Computed values

Formula, Symmetry, Theory, Result, lab value
ScNaK2As2, "Ibam, No. 72", r2SCAN+rVV10, electron band mass 1.60 m₀, -
MnCN2, R-3m, r²SCAN, electron band mass 1.50 m₀, -
PtFe3P4, "Pm, No. 6", r²SCAN, average net Bader charge per Fe atom 0.41 e; average net Bader charge per Pt atom -0.32 e; average net Bader charge per P atom -0.23 e, -
CdSe, "P63/m, No. 176", r2SCAN+rVV10, mean Cd Bader volume 22.9 Å3; mean Se Bader volume 37.2 Å3, -
KBCl4, "P21/m, No. 11", r2SCAN + SOC, r2SCAN Eg w/ SOC 6.60 eV, -
MoScCa2O6, "P21/c, No. 14", r2SCAN+U, rigidity modulus 86.4 GPa; Young's modulus 221 GPa; Poisson's ratio 0.28; volumetric mass density 4.37 g cm⁻³; bulk modulus B 164 GPa; universal anisotropy 0.11, -
ZnIr2Y2, "C2/c, No. 15", r²SCAN, single-crystal elastic constant C11 177 GPa; single-crystal elastic constant C12 79.3 GPa; single-crystal elastic constant C13 95.7 GPa; single-crystal elastic constant C22 176 GPa; single-crystal elastic constant C23 84.7 GPa; single-crystal elastic constant C33 162 GPa, -
Ta3NbMo2, P4/mmm, r²SCAN, nearest-neighbour Ta–Mo distance 2.76 Å; nearest-neighbour Ta–Nb distance 2.87 Å, -
Bi2AuPd2, "Immm, No. 71", r²SCAN, imaginary part of the dielectric constant due to interband transitions at 0.5 eV 56; imaginary part of the dielectric constant due to interband transitions at 0.75 eV 47; imaginary part of the dielectric constant due to interband transitions at 1 eV 44; imaginary part of the dielectric constant due to interband transitions at 1.25 eV 40; imaginary part of the dielectric constant due to interband transitions at 1.5 eV 36; imaginary part of the dielectric constant due to interband transitions at 2 eV 23, -
Pt4Cu3Ga, P4/mmm, r²SCAN, Fermi-level density of states 0.18 per eV per atom, -
Rb2LiRhCl6, P-3m1, r2SCAN+rVV10, V/N 24 A^3/atom, -
CuHgSCl, Pmma, HSE, calculated energy band gap 2.0 eV, CuHgSCl (orthorhombic): band gap 1.52 eV (298 K)